{"formula": "RbCaH₃", "sg": "Pm3̄m, #221", "xc": "r²SCAN + SOC", "valence spin splitting [meV]": 0.00, "valence spin splitting coefficient α [eV Å]": 0.00, "conduction spin splitting [meV]": 0.00, "conduction spin splitting coefficient α [eV Å]": 0.00}
{"formula": "C₆H₄BaN₂O₅", "sg": "P1̄, #2", "xc": "r²SCAN+rVV10", "shear modulus [GPa]": 9.7, "Young's modulus [GPa]": 25.9, "Poisson ratio": 0.34, "density [g/cm³]": 2.62, "hydrostatic bulk modulus [GPa]": 25.0, "universal anisotropy index": 1.7}
{"formula": "Ba₃Ag", "sg": "Cmcm, #63", "xc": "r2SCAN", "field gradient Vzz (Ag) [×10²¹ V/m²]": 5.97, "field gradient's asymmetry (Ag)": 0.73}
{"formula": "KMnH₂BP₂O₉", "sg": "P2₁/c, #14", "xc": "r²SCAN+U", "electrons per atom (filled shells, K 3p)": 6.0, "band centre from the valence band top (filled shells, K 3p) [eV]": -12.16, "electrons per atom (filled shells, Mn 3d)": 5.2, "band centre from the valence band top (filled shells, Mn 3d) [eV]": -1.84, "electrons per atom (filled shells, H 1s)": 0.4, "band centre from the valence band top (filled shells, H 1s) [eV]": -8.24}
{"formula": "FePd₃Cu₂", "sg": "Cmmm, #65", "xc": "r2SCAN", "states at the Fermi level [per eV per atom]": 0.47}
{"formula": "Ti2MnPt9", "sg": "P4/mmm", "xc": "r2SCAN", "elastic constant (C11) [GPa]": 349, "elastic constant (C12) [GPa]": 191, "elastic constant (C13) [GPa]": 193, "elastic constant (C33) [GPa]": 347, "elastic constant (C44) [GPa]": 127, "elastic constant (C66) [GPa]": 130}
{"formula": "NaAg₂F₃", "sg": "Pmmn, #59", "xc": "r2SCAN", "electrons per atom (filled shells, Ag 4d)": 9.9, "band centre from the valence band top (filled shells, Ag 4d) [eV]": -1.54, "electrons per atom (filled shells, F 2p)": 5.7, "band centre from the valence band top (filled shells, F 2p) [eV]": -3.67}
{"formula": "LaRuIrGe2", "sg": "I-4m2", "xc": "r2SCAN", "states at the Fermi level [per eV per atom]": 0.46}
{"formula": "La₂FeSn₄", "sg": "Amm2, #38", "xc": "r2SCAN", "elastic constant (C11) [GPa]": 125, "elastic constant (C12) [GPa]": 27.3, "elastic constant (C13) [GPa]": 39.6, "elastic constant (C22) [GPa]": 114, "elastic constant (C23) [GPa]": 40.0, "elastic constant (C33) [GPa]": 83.8}
{"formula": "RbPdRu₂O₈", "sg": "C2/m, #12", "xc": "HSE06", "computed least direct gap [eV]": 1.19}
{"formula": "YSn₃Se₆", "sg": "P2₁/m, #11", "xc": "r²SCAN+rVV10", "electrons per atom (filled shells, Y 4d)": 1.8, "electrons per atom (filled shells, Sn 5s)": 1.6, "band centre from the Fermi level (filled shells, Sn 5s) [eV]": -6.73, "electrons per atom (filled shells, Sn 5p)": 1.9, "electrons per atom (filled shells, Se 4p)": 4.5, "band centre from the Fermi level (filled shells, Se 4p) [eV]": -3.04}
{"formula": "Pb₂NiPaS₅", "sg": "Cmc2₁, #36", "xc": "r²SCAN shifted to the HSE06 gap", "refractive index at 589 nm (along a)": 3.56, "refractive index at 589 nm (along b)": 3.58, "refractive index at 589 nm (along c)": 3.02}
{"formula": "Sc2AuGa3", "sg": "P3m1", "xc": "r2SCAN", "volume [Å³/atom]": 18.3}
{"formula": "U₂H₂Br₃Cl", "sg": "P3m1, #156", "xc": "r²SCAN+rVV10", "electron mass (in the ab plane) [m_e]": 3.2}
{"formula": "Hf₄Mo₂Ga₃C₃", "sg": "C2/c, #15", "xc": "r2SCAN", "electrons per atom (filled shells, Ga 4p)": 2.2, "band centre from the Fermi level (filled shells, Ga 4p) [eV]": -3.11, "electrons per atom (filled shells, C 2p)": 3.2, "band centre from the Fermi level (filled shells, C 2p) [eV]": -4.49}
{"formula": "Nb2Rh6B", "sg": "Fm-3m", "xc": "r2SCAN", "field gradient Vzz (Nb) [×10²¹ V/m²]": 0.00, "field gradient Vzz (Rh) [×10²¹ V/m²]": -2.17, "field gradient's asymmetry (Rh)": 0.00, "field gradient Vzz (B) [×10²¹ V/m²]": 0.00}
{"formula": "KVCl4", "sg": "I-4", "xc": "r²SCAN+U+rVV10", "volume [Å³/atom]": 27.7}
{"formula": "La₂Zn₄Al₃Sn", "sg": "P4̄m2, #115", "xc": "r2SCAN", "absorption of a small sphere in water (400 to 700 nm) [μm²/μm³]": 12, "absorption of a small sphere in water (700 to 1350 nm) [μm²/μm³]": 4.4}
{"formula": "Sc₂HfNi", "sg": "Cmcm, #63", "xc": "r2SCAN", "resistivity times mean free path along worst axis [×10⁻¹⁶ Ω m²]": 28.6}
{"formula": "Ca₂InSnN", "sg": "P4/mmm, #123", "xc": "r2SCAN", "mean Bader charge (Ca) [e]": 1.38, "mean Bader charge (In) [e]": 0.46, "mean Bader charge (Sn) [e]": -1.50, "mean Bader charge (N) [e]": -1.72}
{"formula": "ScPdZn₂", "sg": "Cmcm, #63", "xc": "r2SCAN", "interband ε2 (0.5 eV)": 75, "interband ε2 (0.75 eV)": 50, "interband ε2 (1 eV)": 40, "interband ε2 (1.25 eV)": 28, "interband ε2 (1.5 eV)": 20, "interband ε2 (2 eV)": 17}
{"formula": "Zr6Rh5Pt", "sg": "Immm", "xc": "r2SCAN", "permittivity at 633 nm (ε1)": -4.7, "permittivity at 633 nm (ε2)": 10}
{"formula": "Ni15Sb4As", "sg": "P4/mmm", "xc": "r2SCAN", "states at the Fermi level [per eV per atom]": 0.88}
{"formula": "YBiMg2O6", "sg": "R3", "xc": "r²SCAN shifted to the HSE06 gap", "onset of direct absorption at 1 per μm [eV]": 3.51, "computed onset above band gap [eV]": 0.11, "onset of direct absorption at 10 per μm [eV]": 3.83, "direct absorption at 589 nm [per μm]": 0.00, "efficiency of an ideal solar cell 0.5 μm thick by direct absorption [%]": 1.1}
{"formula": "Sr2NiNpS5", "sg": "Cmc21", "xc": "r2SCAN", "hole mass (along a) [m_e]": 0.41, "hole mass (along c) [m_e]": 2.1, "hole mass (along b) [m_e]": 33}
{"formula": "ErPdIn", "sg": "P6̄2m, #189", "xc": "r2SCAN", "volume [Å³/atom]": 21.2}
{"formula": "La4Ag3Zn", "sg": "Pmm2", "xc": "r2SCAN", "remark": "metallic, and in good metals electrons carry most of the heat", "bulk over shear modulus": 5.54, "longitudinal sound speed [km/s]": 2.95, "transverse sound speed [km/s]": 1.13, "mean sound speed [km/s]": 1.28, "Debye temperature [K]": 125, "minimum lattice thermal conductivity [W/(m K)]": 0.31}
{"formula": "V₃Ir₂Ga₃", "sg": "P6̄2m, #189", "xc": "r2SCAN", "sizes of spin moments (with spin-orbit coupling, V) [μB]": 0.86}
{"formula": "Y₂InGa₂", "sg": "P4/mbm, #127", "xc": "r2SCAN", "computed band gap [eV]": 0.00}
{"formula": "C10H7BrClNO", "sg": "P-1", "xc": "r²SCAN+rVV10", "quadrupole coupling size (N) [MHz]": 4.09, "highest NQR line (N) [MHz]": 3.08, "field gradient Vzz (Br) [×10²¹ V/m²]": 71.6, "field gradient's asymmetry (Br)": 0.03, "quadrupole coupling size (Br) [MHz]": 534, "highest NQR line (Br) [MHz]": 267}
{"formula": "MnGe₂I₆", "sg": "P3̄1m, #162", "xc": "r²SCAN+U+rVV10 shifted to the HSE06 gap", "onset of direct absorption at 1 per μm [eV]": 3.17, "computed onset above band gap [eV]": 0.14, "onset of direct absorption at 10 per μm [eV]": 3.31, "direct absorption at 589 nm [per μm]": 0.00, "efficiency of an ideal solar cell 0.5 μm thick by direct absorption [%]": 3.1}
{"formula": "Ca₃Mg₇In₄", "sg": "C2/m, #12", "xc": "r2SCAN", "elastic constant (C11) [GPa]": 68.4, "elastic constant (C12) [GPa]": 22.9, "elastic constant (C13) [GPa]": 19.5, "elastic constant (C22) [GPa]": 79.9, "elastic constant (C23) [GPa]": 28.1, "elastic constant (C33) [GPa]": 61.3}